Calculated properties

With HSE06 hybrid DFT, we obtain for substitutional silver on the silicon site in β-Si3N4 (ground-state configuration in each charge state) (remark: the supercell may bias an open shell's anisotropy; it may have changed its form; not checked against measurements) a (-2/-3) charge transition level above the VBM at -2% biaxial strain in the (001) plane of 3.235 eV.
With HSE06 hybrid DFT, we obtain for a complex of substitutional carbon on the aluminum site and substitutional carbon on the aluminum site in α-Al2O3 (ground-state configuration in each charge state) (remark: the supercell may bias an open shell's anisotropy; a charge isn't stable at this strain; not checked against measurements) a (+4/+3) charge transition level above the VBM at -2% biaxial strain in the (001) plane of -0.095 eV.